DFT results

- ordered Ge0.25Si0.75 in No. 115: PET-OMAD-S (machine-learned potential) elastic constant C44 59.45 GPa, Poisson's ratio (Hill average) 0.256, Vickers hardness (empirical estimate) 7.245 GPa, longitudinal speed of sound in a polycrystal 6.803 km/s, transverse speed of sound in a polycrystal 3.895 km/s, elastic Debye temperature 470.0 K
- InMgBi in No. 129: GGA-PBE (remark: doubtful: it includes the strain energy of another functional's geometry) energy of formation -0.10 eV/atom